PdZnF6 [R-3] / PBEsol+DMFT / largest long-lived d-shell local moment in the paramagnetic state: 0.069 Bohr magnetons / maximum equal-time d-shell moment: 1.015 Bohr magnetons
V2Al3 [P4/m] / PBEsol+DMFT / largest long-lived d-shell local moment in the paramagnetic state: 0.357 Bohr magnetons / maximum equal-time d-shell moment: 1.903 Bohr magnetons / quasi-particle mass in units of the bare band mass: 1.359
TiZrCN [R3m] / PBEsol+DMFT / largest long-lived d-shell local moment in the paramagnetic state: 0.056 Bohr magnetons / maximum equal-time d-shell moment: 1.472 Bohr magnetons / quasi-particle mass in units of the bare band mass: 1.078
Ta₂NbW₅ [P4̄m2, No. 115] / PBEsol+DMFT / largest long-lived d-shell local moment in the paramagnetic state: 0.057 Bohr magnetons / maximum equal-time d-shell moment: 1.707 Bohr magnetons / quasi-particle mass in units of the bare band mass: 1.013
Ti₃RhCo₂ [P4/mmm, No. 123] / PBEsol+DMFT / largest long-lived d-shell local moment in the paramagnetic state: 0.430 Bohr magnetons / maximum equal-time d-shell moment: 1.623 Bohr magnetons / quasi-particle mass in units of the bare band mass: 1.482
FePdCu₂ [P4mm, No. 99], +2% axial strain in the [100] direction / PBEsol+DMFT / largest long-lived d-shell local moment in the paramagnetic state: 2.639 Bohr magnetons / maximum equal-time d-shell moment: 2.806 Bohr magnetons
Ti₆N [P3̄1m, No. 162] / PBEsol+DMFT / largest long-lived d-shell local moment in the paramagnetic state: 0.117 Bohr magnetons / maximum equal-time d-shell moment: 1.635 Bohr magnetons / quasi-particle mass in units of the bare band mass: 1.240
Ta₂CuPdAl₂ [C2/m, No. 12] / PBEsol+DMFT / largest long-lived d-shell local moment in the paramagnetic state: 0.024 Bohr magnetons / maximum equal-time d-shell moment: 0.782 Bohr magnetons / quasi-particle mass in units of the bare band mass: 1.005
TiPtZn [P4mm, No. 99] / PBEsol+DMFT / largest long-lived d-shell local moment in the paramagnetic state: 0.409 Bohr magnetons / maximum equal-time d-shell moment: 1.699 Bohr magnetons / quasi-particle mass in units of the bare band mass: 1.319
FeBe₃ [P4/mmm, No. 123], -0.8% axial strain in the [110] direction / PBEsol+DMFT (remark: not the ground state) / largest long-lived d-shell local moment in the paramagnetic state: 0.774 Bohr magnetons / maximum equal-time d-shell moment: 1.668 Bohr magnetons / quasi-particle mass in units of the bare band mass: 2.337
HfMoN2 [P-6m2] / PBEsol+DMFT / largest long-lived d-shell local moment in the paramagnetic state: 0.200 Bohr magnetons / maximum equal-time d-shell moment: 1.715 Bohr magnetons / quasi-particle mass in units of the bare band mass: 1.194
NiPtAl₂ [Fm3̄m, No. 225], constrained to the NiCuAl₂ lattice / PBEsol+DMFT / largest long-lived d-shell local moment in the paramagnetic state: 0.056 Bohr magnetons / maximum equal-time d-shell moment: 0.919 Bohr magnetons / quasi-particle mass in units of the bare band mass: 1.108
RuAl3 [C2/c] / PBEsol+DMFT / largest long-lived d-shell local moment in the paramagnetic state: 0.159 Bohr magnetons / maximum equal-time d-shell moment: 1.412 Bohr magnetons / quasi-particle mass in units of the bare band mass: 1.117
Ti₂Mo₂C₃ [C2/m, No. 12] / PBEsol+DMFT / largest long-lived d-shell local moment in the paramagnetic state: 0.068 Bohr magnetons / maximum equal-time d-shell moment: 1.734 Bohr magnetons / quasi-particle mass in units of the bare band mass: 1.095
NaBa₄CuC₂O₁₀ [I4̄2m, No. 121], 12 GPa / PBEsol+DMFT / largest long-lived d-shell local moment in the paramagnetic state: 0.011 Bohr magnetons / maximum equal-time d-shell moment: 0.812 Bohr magnetons
V₂Rh₃ [Immm, No. 71] / PBEsol+DMFT / largest long-lived d-shell local moment in the paramagnetic state: 0.334 Bohr magnetons / maximum equal-time d-shell moment: 1.887 Bohr magnetons / quasi-particle mass in units of the bare band mass: 1.302
MgTiAu₂ [P6₃/mmc, No. 194], constrained to the MgScAu₂ lattice / PBEsol+DMFT / largest long-lived d-shell local moment in the paramagnetic state: 0.567 Bohr magnetons / maximum equal-time d-shell moment: 1.820 Bohr magnetons / quasi-particle mass in units of the bare band mass: 1.483
awaruite (Ni₃Fe), -2% axial strain in the [110] direction / PBEsol+DMFT / largest long-lived d-shell local moment in the paramagnetic state: 2.537 Bohr magnetons / maximum equal-time d-shell moment: 2.753 Bohr magnetons
Ni₃AgN [Pm3̄m, No. 221], under biaxial strain of +3% in the (001) plane, other dimensions fixed / PBEsol+DMFT / largest long-lived d-shell local moment in the paramagnetic state: 0.366 Bohr magnetons / maximum equal-time d-shell moment: 1.070 Bohr magnetons / quasi-particle mass in units of the bare band mass: 2.096
MnCu [P4/mmm, No. 123] / PBEsol+DMFT / largest long-lived d-shell local moment in the paramagnetic state: 3.131 Bohr magnetons / maximum equal-time d-shell moment: 3.384 Bohr magnetons
ZrVNi₂Ge₄ [P4mm, No. 99] / PBEsol+DMFT / largest long-lived d-shell local moment in the paramagnetic state: 0.507 Bohr magnetons / maximum equal-time d-shell moment: 1.983 Bohr magnetons / quasi-particle mass in units of the bare band mass: 1.369
Zr6NiGa2 [P-62m] / PBEsol+DMFT / largest long-lived d-shell local moment in the paramagnetic state: 0.023 Bohr magnetons / maximum equal-time d-shell moment: 1.067 Bohr magnetons / quasi-particle mass in units of the bare band mass: 1.012
MoVP [P6̄2m, No. 189], constrained to the NbVP lattice / PBEsol+DMFT / largest long-lived d-shell local moment in the paramagnetic state: 0.205 Bohr magnetons / maximum equal-time d-shell moment: 1.854 Bohr magnetons / quasi-particle mass in units of the bare band mass: 1.203
Heusler TiRu₂Si / PBEsol+DMFT / largest long-lived d-shell local moment in the paramagnetic state: 0.012 Bohr magnetons / maximum equal-time d-shell moment: 1.497 Bohr magnetons